DFT results

PtSSe (No. 166)
functional: SOGGA
theoretical HOMO-LUMO gap: 0.126 eV